DFT (r2SCAN) gives an O atom (bonded to 1 In and 2 Ga; 3.41 Å from the defect) at an O vacancy with one H 3.1 Å away (charge -1; as H on metal; the missing O was bonded to 2 Ga and 1 Zn; the metals nearest to the vacant site are In at 1.8 Å, Zn at 2.1 Å, Ga at 2.7 Å, In at 3.0 Å and Ga at 3.1 Å) in non-crystalline In–Ga–Zn oxide with [In]:[Ga]:[Zn] = 1:1:2 (remark: such values missed their lab check; a learned potential made the glass; it may ionize in a larger cell; metals trap two of the electrons, and in HSE06 such forms are almost never as stable as charge +1) an electric quadrupole coupling constant C_Q of the O-17 nucleus of -3.38 MHz and an EFG tensor asymmetry of 0.72.
DFT (r2SCAN) gives an O atom (bonded to 1 In and 3 Zn; 3.41 Å from the defect) at interstitial H (charge -1; as H on metal; nearest metals Zn at 1.6 Å, Zn at 1.9 Å, In at 2.2 Å, Zn at 3.0 Å and Zn at 3.1 Å) in amorphous indium zinc oxide with an atomic In:Zn ratio of 1:3 (remark: such values missed their lab check; a learned potential made the glass; usually not the lowest form at this charge; the sign means little, as η is near 1) an electric quadrupole coupling constant C_Q of the O-17 nucleus of 1.75 MHz and an EFG tensor asymmetry of 0.96.
DFT (r2SCAN) predicts that an O atom (bonded to 4 In; 2.63 Å from the defect) at an O vacancy holding two H (charge 0; as two H on metals; the missing O was bonded to 3 In; nearest metals In at 1.8 Å, In at 2.2 Å, In at 2.3 Å, In at 3.1 Å and In at 3.3 Å) in amorphous In-Zn oxide (In:Zn = 5:1) (remark: such values missed their lab check; a learned potential made the glass; includes a lasting rearrangement of the glass) has an electric quadrupole coupling constant C_Q of the O-17 nucleus of 1.99 MHz and an EFG tensor asymmetry of 0.46.
DFT (r2SCAN) gives an O atom (bonded to 2 Ga and 1 Zn at 1.84 to 1.98 Å) in non-crystalline In–Ga–Zn oxide with [In]:[Ga]:[Zn] = 1:2:1 (defect-free, quenched sample 7) (remark: such values missed their lab check; a learned potential made the glass) an electric quadrupole coupling constant C_Q of the O-17 nucleus of 3.81 MHz and an EFG tensor asymmetry of 0.77.
DFT (r2SCAN) gives an O atom (bonded to 3 Ga; 3.63 Å from the defect) at an O vacancy (charge +2; the missing O was bonded to 3 Ga; nearest metals Ga at 2.1 Å, Ga at 2.1 Å, Ga at 2.2 Å, Ga at 3.1 Å and Ga at 3.1 Å) in amorphous Ga2O3 (a-Ga2O3) (remark: such values missed their lab check; a learned potential made the glass) an electric quadrupole coupling constant C_Q of the O-17 nucleus of 5.17 MHz and an EFG tensor asymmetry of 0.20.
HSE06 on r²SCAN geometries gives an O atom (bonded to 3 In and 1 Ga; 3.21 Å from the defect) at an O vacancy (charge 0; the missing O was bonded to 1 In, 1 Ga and 1 Zn; nearest metals Zn at 1.6 Å, Ga at 1.6 Å, In at 2.2 Å, Ga at 3.2 Å and Ga at 3.7 Å) in non-crystalline In–Ga–Zn oxide with [In]:[Ga]:[Zn] = 3:2:1 (remark: such values missed their lab check; a learned potential made the glass; the sign means little, as η is near 1) an electric quadrupole coupling constant C_Q of the O-17 nucleus of 2.75 MHz.
DFT (r2SCAN) predicts that an O atom (of a hydroxyl; neighbours Zn at 2.05 Å (which has 5 O), In at 2.21 Å (5 O), In at 2.50 Å (7 O); H at 0.979 Å; 0.98 Å from the defect) at interstitial H (charge -1; as a hydroxyl; nearest metals Zn at 2.6 Å, In at 2.9 Å, In at 2.9 Å, Ga at 3.0 Å and In at 3.1 Å) in non-crystalline In–Ga–Zn oxide with [In]:[Ga]:[Zn] = 3:1:1 (remark: such values missed their lab check; a learned potential made the glass; it may ionize in a larger cell; metals trap two of the electrons, and in HSE06 such forms are almost never as stable as charge +1) has an electric quadrupole coupling constant C_Q of the O-17 nucleus of -5.49 MHz and an EFG tensor asymmetry of 0.40.
DFT (r2SCAN) gives an O atom (bonded to 3 Ga; 3.33 Å from the defect) at interstitial H (charge +1; as a hydroxyl; nearest metals Ga at 2.5 Å, Ga at 2.6 Å, In at 2.8 Å, Ga at 2.8 Å and In at 2.9 Å) in amorphous indium gallium oxide with an atomic In:Ga ratio of 1:5 (remark: such values missed their lab check; a learned potential made the glass) an electric quadrupole coupling constant C_Q of the O-17 nucleus of 5.63 MHz and an EFG tensor asymmetry of 0.74.
DFT (r2SCAN) gives an O atom (bonded to 4 Zn at 1.92 to 2.03 Å) (the higher in coupling of 2 such) in amorphous In-Zn oxide (In:Zn = 1:5) (defect-free, quenched sample 3) (remark: such values missed their lab check; a learned potential made the glass; the sign means little, as η is near 1) an electric quadrupole coupling constant C_Q of the O-17 nucleus of -1.63 MHz and an EFG tensor asymmetry of 0.93.
DFT (r2SCAN) predicts that an O atom (neighbours Ga at 1.92 Å (which has 5 O), Ga at 1.94 Å (3 O), Zn at 2.02 Å (4 O), Zn at 2.08 Å (5 O); 2.94 Å from the defect) at an O vacancy holding two H (charge 0; as two H on metals; the missing O was bonded to 2 Ga and 2 Zn; nearest metals Ga at 2.2 Å, Ga at 2.4 Å, Zn at 2.5 Å, Zn at 2.6 Å and Ga at 3.6 Å) in amorphous gallium zinc oxide with an atomic Ga:Zn ratio of 2:1 (remark: such values missed their lab check; a learned potential made the glass) has an electric quadrupole coupling constant C_Q of the O-17 nucleus of -2.81 MHz and an EFG tensor asymmetry of 0.28.
DFT (r2SCAN) gives an O atom (bonded to 3 In and 1 Zn; 2.43 Å from the defect) at an O vacancy with one H 2.9 Å away (charge -1; as H on metal; the missing O was bonded to 1 In and 3 Zn; the metals nearest to the vacant site are Zn at 1.5 Å, Zn at 1.6 Å, Zn at 1.9 Å, In at 2.7 Å and In at 2.9 Å) in amorphous In-Zn oxide (In:Zn = 1:2) (remark: such values missed their lab check; a learned potential made the glass; metals trap two of the electrons, and in HSE06 such forms are almost never as stable as charge +1; the sign means little, as η is near 1) an electric quadrupole coupling constant C_Q of the O-17 nucleus of -1.59 MHz and an EFG tensor asymmetry of 0.93.
DFT (r2SCAN) gives an O atom (bonded to 3 In and 1 Zn; 3.05 Å from the defect) at an O vacancy holding one H (charge -1; as H on metal; the missing O was bonded to 4 In; nearest metals In at 2.0 Å, In at 2.2 Å, In at 2.3 Å, In at 2.6 Å and Zn at 3.5 Å) in amorphous indium zinc oxide with an atomic In:Zn ratio of 2:1 (remark: such values missed their lab check; a learned potential made the glass; it may ionize in a larger cell; metals trap two of the electrons, and in HSE06 such forms are almost never as stable as charge +1; the sign means little, as η is near 1) an electric quadrupole coupling constant C_Q of the O-17 nucleus of 1.70 MHz and an EFG tensor asymmetry of 0.93.
DFT (r2SCAN) gives an O atom (bonded to 4 Zn; 3.28 Å from the defect) at interstitial H (charge -1; as H on metal; nearest metals Zn at 1.7 Å, Ga at 1.8 Å, Zn at 2.2 Å, Zn at 3.0 Å and Zn at 3.1 Å) in amorphous gallium zinc oxide with an atomic Ga:Zn ratio of 1:5 (remark: such values missed their lab check; a learned potential made the glass; usually not the lowest form at this charge; the sign means little, as η is near 1) an electric quadrupole coupling constant C_Q of the O-17 nucleus of -2.09 MHz and an EFG tensor asymmetry of 0.95.
DFT (r2SCAN) predicts that an O atom (bonded to 2 In and 1 Zn; 3.12 Å from the defect) at an O vacancy holding one H (charge -1; as H on metal; the missing O was bonded to 2 In and 1 Ga; nearest metals Ga at 1.6 Å, In at 1.7 Å, In at 2.4 Å, Zn at 3.3 Å and Zn at 3.7 Å) in amorphous In-Ga-Zn oxide (In:Ga:Zn = 5:1:6) (remark: such values missed their lab check; a learned potential made the glass; it may ionize in a larger cell; metals trap two of the electrons, and in HSE06 such forms are almost never as stable as charge +1) has an electric quadrupole coupling constant C_Q of the O-17 nucleus of 6.02 MHz and an EFG tensor asymmetry of 0.52.
LAK on r²SCAN geometries gives an O atom (bonded to 1 In and 2 Ga; 3.98 Å from the defect) at interstitial H (charge -1; as H on metal; nearest metals In at 1.8 Å, In at 2.3 Å, Ga at 2.4 Å, Ga at 2.6 Å and Ga at 2.9 Å) in amorphous indium gallium oxide with an atomic In:Ga ratio of 3:1 (remark: such values missed their lab check; a learned potential made the glass; it may ionize in a larger cell; usually not the lowest form at this charge) an electric quadrupole coupling constant C_Q of the O-17 nucleus of 3.78 MHz.
HSE06 on r²SCAN geometries gives an O atom (bonded to 2 In and 1 Ga at 1.83 to 2.16 Å) in amorphous indium gallium oxide with an atomic In:Ga ratio of 2:1 (defect-free, quenched sample 6) (remark: such values missed their lab check; a learned potential made the glass) an electric quadrupole coupling constant C_Q of the O-17 nucleus of 5.98 MHz.
LAK on r²SCAN geometries predicts that an O atom (neighbours In at 2.06 Å (which has 6 O), In at 2.09 Å (6 O), In at 2.16 Å (6 O); 3.84 Å from the defect) at an O vacancy holding one H (charge -1; as H on metal; the missing O was bonded to 1 In and 3 Zn; nearest metals In at 1.6 Å, Zn at 2.0 Å, Zn at 2.0 Å, Zn at 2.2 Å and Zn at 3.1 Å) in amorphous In-Ga-Zn oxide (In:Ga:Zn = 2:1:3) (remark: such values missed their lab check; a learned potential made the glass; it may ionize in a larger cell; metals trap two of the electrons, and in HSE06 such forms are almost never as stable as charge +1) has an electric quadrupole coupling constant C_Q of the O-17 nucleus of 3.63 MHz and an EFG tensor asymmetry of 0.88.
HSE06 on r²SCAN geometries predicts that an O atom (bonded to 1 In and 2 Ga; 3.86 Å from the defect) at interstitial H (charge -1; as H on metal; nearest metals Ga at 1.8 Å, In at 1.9 Å, Ga at 3.1 Å, Ga at 3.3 Å and Ga at 3.3 Å) in non-crystalline In–Ga–Zn oxide with [In]:[Ga]:[Zn] = 1:3:2 (remark: such values missed their lab check; a learned potential made the glass; usually not the lowest form at this charge; includes a lasting rearrangement of the glass) has an electric quadrupole coupling constant C_Q of the O-17 nucleus of 5.38 MHz.
HSE06 on r²SCAN geometries predicts that an O atom (bonded to 1 Ga and 2 Zn; 3.57 Å from the defect) at an O vacancy (charge +2; the missing O was bonded to 4 Zn; nearest metals Zn at 1.9 Å, Zn at 2.0 Å, Zn at 2.2 Å, Zn at 2.5 Å and Zn at 3.4 Å) in non-crystalline In–Ga–Zn oxide with [In]:[Ga]:[Zn] = 1:1:4 (remark: such values missed their lab check; a learned potential made the glass; includes a lasting rearrangement of the glass) has an electric quadrupole coupling constant C_Q of the O-17 nucleus of -3.16 MHz.
HSE06 on r²SCAN geometries gives an O atom (bonded to 2 Ga and 2 Zn; 2.93 Å from the defect) at interstitial H (charge +1; as a hydroxyl; nearest metals Zn at 2.5 Å, Ga at 2.5 Å, Ga at 2.6 Å, Zn at 2.6 Å and Ga at 2.7 Å) in amorphous In-Ga-Zn oxide (In:Ga:Zn = 1:4:1) (remark: such values missed their lab check; a learned potential made the glass) an electric quadrupole coupling constant C_Q of the O-17 nucleus of 3.40 MHz.
LAK on r²SCAN geometries gives an O atom (bonded to 2 In and 2 Zn; 3.53 Å from the defect) at an O vacancy (charge +2; the missing O was bonded to 3 In and 1 Zn; nearest metals Zn at 1.8 Å, In at 2.5 Å, In at 2.7 Å, In at 2.7 Å and Zn at 3.0 Å) in amorphous indium zinc oxide with an atomic In:Zn ratio of 1:1 (remark: such values missed their lab check; a learned potential made the glass; includes a lasting rearrangement of the glass) an electric quadrupole coupling constant C_Q of the O-17 nucleus of 2.89 MHz.
DFT (r2SCAN) gives an O atom (bonded to 3 Ga at 1.82 to 1.92 Å) (the lower in coupling of 2 such) in amorphous gallium zinc oxide with an atomic Ga:Zn ratio of 5:1 (defect-free, quenched sample 4) (remark: such values missed their lab check; a learned potential made the glass) an electric quadrupole coupling constant C_Q of the O-17 nucleus of 5.16 MHz and an EFG tensor asymmetry of 0.40.
DFT (r2SCAN) predicts that an O atom (bonded to 1 In and 2 Ga; 3.69 Å from the defect) at interstitial H (charge -1; as a hydroxyl; nearest metals Ga at 2.4 Å, Ga at 2.5 Å, Ga at 2.7 Å, Ga at 2.8 Å and In at 3.2 Å) in amorphous indium gallium oxide with an atomic In:Ga ratio of 1:2 (remark: such values missed their lab check; a learned potential made the glass; it may ionize in a larger cell; metals trap two of the electrons, and in HSE06 such forms are almost never as stable as charge +1) has an electric quadrupole coupling constant C_Q of the O-17 nucleus of 5.76 MHz and an EFG tensor asymmetry of 0.40.
HSE06 on r²SCAN geometries predicts that an O atom (bonded to 2 In and 1 Ga; 3.15 Å from the defect) at an O vacancy holding one H (charge -1; as H on metal; the missing O was bonded to 3 In and 1 Ga; nearest metals Ga at 1.5 Å, In at 2.4 Å, In at 2.4 Å, In at 2.5 Å and Ga at 3.6 Å) in amorphous indium gallium oxide with an atomic In:Ga ratio of 1:1 (remark: such values missed their lab check; a learned potential made the glass; it may ionize in a larger cell; metals trap two of the electrons, and in HSE06 such forms are almost never as stable as charge +1) has an electric quadrupole coupling constant C_Q of the O-17 nucleus of 6.05 MHz.
DFT (r2SCAN) predicts that an O atom (bonded to 1 Ga and 2 Zn; 3.09 Å from the defect) at an O vacancy (charge 0; the missing O was bonded to 1 Ga and 3 Zn; nearest metals Ga at 1.4 Å, Zn at 1.6 Å, Zn at 2.2 Å, Zn at 2.3 Å and Zn at 3.2 Å) in amorphous gallium zinc oxide with an atomic Ga:Zn ratio of 1:2 (remark: such values missed their lab check; a learned potential made the glass) has an electric quadrupole coupling constant C_Q of the O-17 nucleus of 4.92 MHz and an EFG tensor asymmetry of 0.79.
HSE06 on r²SCAN geometries gives an O atom (bonded to 2 Ga and 2 Zn; 3.17 Å from the defect) at an O vacancy with one H 2.1 Å away (charge -1; as H on metal; the missing O was bonded to 1 Ga and 3 Zn; the metals nearest to the vacant site are Ga at 1.7 Å, Zn at 1.8 Å, Zn at 2.0 Å, Zn at 2.6 Å and Zn at 2.7 Å) in InGaZnO4 (amorphous, quench rate = 270 K/ps) (remark: such values missed their lab check; a learned potential made the glass; it may ionize in a larger cell; metals trap two of the electrons, and in HSE06 such forms are almost never as stable as charge +1; includes a lasting rearrangement of the glass) an electric quadrupole coupling constant C_Q of the O-17 nucleus of 3.35 MHz.
LAK on r²SCAN geometries predicts that an O atom (bonded to 1 In, 1 Ga and 2 Zn; 2.39 Å from the defect) at an O vacancy with one H 2.4 Å away (charge -1; as H on metal; the missing O was bonded to 2 In, 1 Ga and 1 Zn; the metals nearest to the vacant site are In at 1.7 Å, Ga at 1.9 Å, Zn at 2.3 Å, In at 2.6 Å and Zn at 3.4 Å) in non-crystalline In–Ga–Zn oxide with [In]:[Ga]:[Zn] = 1:3:6 (remark: such values missed their lab check; a learned potential made the glass; it may ionize in a larger cell; metals trap two of the electrons, and in HSE06 such forms are almost never as stable as charge +1; the sign means little, as η is near 1) has an electric quadrupole coupling constant C_Q of the O-17 nucleus of 1.14 MHz.
HSE06 on r²SCAN geometries gives an O atom (bonded to 2 Ga and 1 Zn; to 2 Ga and 2 Zn without the defect; 2.03 Å from the defect) at an O vacancy (charge +2; the missing O was bonded to 2 Ga and 1 Zn; nearest metals Zn at 1.6 Å, Ga at 2.2 Å, Ga at 2.6 Å, Zn at 3.2 Å and Ga at 3.3 Å) in amorphous gallium zinc oxide with an atomic Ga:Zn ratio of 1:1 (remark: such values missed their lab check; a learned potential made the glass; includes a lasting rearrangement of the glass) an electric quadrupole coupling constant C_Q of the O-17 nucleus of 5.76 MHz.
LAK on r²SCAN geometries predicts that an O atom (bonded to 2 In and 2 Zn; 3.37 Å from the defect) at interstitial H (charge +1; as a hydroxyl; nearest metals Zn at 2.5 Å, In at 2.6 Å, Zn at 2.7 Å, Ga at 2.9 Å and Zn at 2.9 Å) in amorphous In-Ga-Zn oxide (In:Ga:Zn = 2:1:1) (remark: such values missed their lab check; a learned potential made the glass; includes a lasting rearrangement of the glass) has an electric quadrupole coupling constant C_Q of the O-17 nucleus of -1.81 MHz.
DFT (r2SCAN) gives an O atom (bonded to 4 In; 2.56 Å from the defect) at interstitial H (charge -1; as H on metal; nearest metals In at 2.0 Å, In at 2.1 Å, In at 2.4 Å, In at 2.8 Å and In at 3.3 Å) in amorphous In2O3 (remark: such values missed their lab check; a learned potential made the glass; usually not the lowest form at this charge) an electric quadrupole coupling constant C_Q of the O-17 nucleus of 2.23 MHz and an EFG tensor asymmetry of 0.51.
HSE06 on r²SCAN geometries predicts that an O atom (bonded to 2 In, 1 Ga and 1 Zn; 2.84 Å from the defect) at an O vacancy holding one H (charge +1; as H on metal; the missing O was bonded to 2 In, 1 Ga and 1 Zn; nearest metals Ga at 2.1 Å, In at 2.2 Å, Zn at 2.3 Å, In at 2.9 Å and Ga at 3.5 Å) in amorphous In-Ga-Zn oxide (In:Ga:Zn = 2:3:1) (remark: such values missed their lab check; a learned potential made the glass) has an electric quadrupole coupling constant C_Q of the O-17 nucleus of 3.15 MHz.
DFT (r2SCAN) predicts that an O atom (bonded to 4 In and 1 Zn at 2.03 to 2.49 Å) in non-crystalline In–Ga–Zn oxide with [In]:[Ga]:[Zn] = 5:1:3 (defect-free, quenched sample 6) (remark: such values missed their lab check; a learned potential made the glass) has an electric quadrupole coupling constant C_Q of the O-17 nucleus of -2.16 MHz and an EFG tensor asymmetry of 0.57.